Calculated properties

Crystal, Space group, Functional, Remark, Enthalpy of mixing ΔH_mix from the P42/mnm end members ZnO and MgO [meV atom⁻¹]
orthorhombic ZnMg₃O₄, #38, PBEsol+D3, doubtful: it includes the strain energy of another functional's geometry, -4.147